clean (001) face of HfO2 in the monoclinic phase, F atom (in C4F4; bonded to C, and to Hf of the surface) of reacted hexafluorobutadiene (split into C4F4 (on Hf and O) and 2 × F (on Hf)), coverage 0.95 per nm²
functional: PBEsol ΔSCF on r²SCAN+rVV10 geometries
remark: its lab check passed, but had no case like this; the surface is metastable, as it has a lower form; other products may be lower
BE(F 1s) relative to E_vac of the surface prior to adsorption (single-line experimental calibration): 691.55 eV

hydroxylated monoclinic ZrO2(-111), with 4.5 bridging OH per nm², F atom (bonded to W; one of 3 alike) of intact adsorbed WF6, coverage 0.75 per nm²
functional: PBEsol ΔSCF on r²SCAN+rVV10 geometries
remark: its lab check passed, but had no case like this; a bond of the surface opens; less sure, as electrons probably drifted into a level that the hole pulls down
BE(F 1s) relative to E_vac of the surface prior to adsorption (single-line experimental calibration): 689.90 eV

AlN(10-10), with one F on each top Al and one H on each top N, surface F atom (bonded to Al, and to Hf of the adsorbate; accepting an H bond from N; level with the adsorbate-free surface's top heavy atom; one of 2 alike) beside intact adsorbed Hf(NMe2)4, coverage 1.08 per nm²
functional: HSE06 ΔSCF on r²SCAN+rVV10 geometries
remark: its lab check passed, but had no case like this
BE(F 1s) relative to E_vac of the surface prior to adsorption (single-line experimental calibration): 691.84 eV

clean Ge(100)-p(2×2) surface with asymmetric dimers, F atom (bonded to W, and to Ge of the surface) of intact adsorbed WF6, coverage 0.78 per nm²
functional: r²SCAN ΔSCF on r²SCAN+rVV10 geometries
remark: its lab check passed, but had no case like this; partly dissociated, with a bond stretched by over 18%
BE(F 1s) relative to E_vac of the surface prior to adsorption (single-line experimental calibration): 689.44 eV